- wurtzite AlSb in P6$_3$mc, +2% equibiaxial strain in (10$\bar{1}$0): GW (G₀W₀@PBE) calculated minimum direct energy gap 1.367 eV; vs lab value: unstrained AlSb (phase not stated): smallest direct gap = 2.3 eV (0 K, at zone centre)
- anti-K2NiF4-type Bi$_2$Ca$_4$O: HSE06@PBE calculated minimum direct energy gap 1.903 eV
- TaAlO$_4$ in C2/m, +1.5% equibiaxial strain in (001): HSE06@PBE calculated minimum direct energy gap 6.220 eV
- ordered AlP$_{0.5}$As$_{0.5}$ in P3m1, under uniaxial strain of +1% in the [11$\bar{2}$0] direction: HSEsol calculated minimum direct energy gap 2.861 eV